Computed values

compound & symmetry & system & method & remark & conduction-band effective mass [mₑ] \\
\hline
rhombohedral ordered Mg$_{0.6}$Hg$_{0.4}$Se & R3m, no. 160 & - & LDA & - & 0.05 \\
orthorhombic Mg$_3$BeSeTe$_3$ & Pmm2, no. 25 & - & PBEsol+D3 & - & 0.21 \\
tetragonal KMgTlF$_4$ & I4mm, no. 107 & - & mBEEF & - & 0.63 \\
orthorhombic Ag$_3$VS$_2$Se$_2$ & Cmm2, no. 35 & - & PBEsol & doubtful & 3.91 \\
tetragonal ZnTl$_2$Cl$_2$ & I4/mmm, no. 139 & - & r²SCAN & - & 0.37 \\
Na2HgBr3Cl & Amm2 & - & LDA & - & 0.35 \\
cubic BaSrAuP & F-43m, no. 216 & - & TM & - & 0.15 \\
monoclinic ordered InSe$_{0.25}$S$_{0.75}$ & Cm, no. 8 & - & r²SCAN+D3(BJ) & - & 0.16 \\
In5P2As2Sb & R3m & - & HISS & - & 0.05 \\
monoclinic Al$_3$Tl$_2$P$_3$S$_3$ & Pm, no. 6 & - & TASK & - & 0.43 \\
CsLiCdO2 & C2/m & - & PBEsol & - & 0.33 \\
tetragonal Cs$_2$SF$_4$Cl$_2$ & I4/m, no. 87 & - & TPSS & doubtful & 2.35 \\
Ba3Sr5Si16 & Pm & - & r²SCAN+D3(BJ) & - & 0.37 \\
monoclinic Ag$_2$SrO$_2$ & C2/c, no. 15 & - & PBEsol & - & 1.03 \\
Li2Pb2S3 & C2/m & - & r²SCAN & - & 0.29 \\
orthorhombic Au$_2$SiTe$_3$ & Cmc2$_1$, no. 36 & - & SCAN+rVV10 & - & 0.30 \\
monoclinic LuSbCl$_6$ & C2, no. 5 & - & rVV10 & - & 2.86 \\
trigonal CsKSbH & P3m1, no. 156 & - & r²SCAN & - & 0.33 \\
orthorhombic BeZnTe$_2$ & Pmc2$_1$, no. 26 & - & HSE06 & - & 0.31 \\
trigonal AlHfNbO$_6$ & P-31c, no. 163 & - & PBEsol & - & 1.03 \\
rhombohedral Mg$_2$HgO$_3$ & R-3m, no. 166 & - & r²SCAN & - & 0.42 \\
cubic Cs$_2$KIrH$_6$ & Fm-3m, no. 225 & - & HSE06 & - & 0.79 \\
monoclinic Gd$_3$RbTl$_2$S$_6$ & C2/m, no. 12 & - & HSE06 & - & 0.68 \\
KLaSe2 & R-3m & on the lattice of RbLaSe2 & WC & - & 0.68 \\